First-principles data

r2SCAN meta-GGA predicts that a molybdenum dopant on a ruthenium site in CsCl-type RuAl (1 in 16) has a ΔE_sub of 1.19 eV.
DFT-LDA predicts that Zn substituting for In (site 4 of 6) in In3GaSe2S2 (space group P3m1) (1 in 18) (remark: doubtful: it includes the strain energy of another functional's geometry) has a ΔE_sub of 0.58 eV.
r²SCAN+D3(BJ) gives a tungsten dopant on a vanadium site in 1T-VS₂ (1 in 9) (remark: doubtful: it includes the strain energy of another functional's geometry) a ΔE_sub of 1.53 eV.
r²SCAN+SOC gives a gold dopant on a zinc site in Ca1 Ga3 Zn2 (space group P6/mmm) (1 in 12) a ΔE_sub of -0.69 eV.